When trigonal Sc-Au-In compound Sc2Au3In (#164) is calculated with r2SCAN, the electronic DOS in a window of about ±0.4 eV centered on the Fermi energy is 0.481 states/eV per atom.
When substitutional Al on the Ge site in tetragonal copper titanium germanide CuTiGe (#139) (1/18 substitution) is calculated with SG4, the electronic DOS in a window of about ±0.4 eV centered on the Fermi energy is 0.462 states/eV per atom.
When a neutral Cu vacancy in trigonal strontium copper iron arsenide Sr3Cu2Fe2As4 (#164) (33-atom host supercell) is calculated with r2SCAN, the electronic DOS in a window of about ±0.4 eV centered on the Fermi energy is 0.406 states/eV per atom, the spin polarization near the Fermi level is -18.44 %, the total spin moment ms of the cell is 20.93 μB and the max. atomic spin moment ms is 3.271 μB.
When substitutional Bi on the Re site in a sheet of zirconium rhenium selenide ZrReSe4 (1/6 substitution) is calculated with r²SCAN+D3(BJ)-ATM, the electronic DOS in a window of about ±0.4 eV centered on the Fermi energy is 0.364 states/eV per atom.